Computed values

Nb3VP4 in P3m1
functional: LDA
electronic DOS in a window of about ±0.2 eV centered on the Fermi energy: 0.611 states/eV per atom

InGa3Sb2As2 in R3m
functional: r2SCAN+SOC
electronic DOS in a window of about ±0.2 eV centered on the Fermi energy: 0.016 states/eV per atom

β-tin, -3.6% uniaxial deformation along [100]
functional: TPSS
electronic DOS in a window of about ±0.2 eV centered on the Fermi energy: 0.479 states/eV per atom
mean Fermi speed: 12.92 10⁵ m/s
axial stress under uniaxial loading (tensile positive): -0.100 GPa

In2AlNSb2 in I-4m2
functional: WC
electronic DOS in a window of about ±0.2 eV centered on the Fermi energy: 0.268 states/eV per atom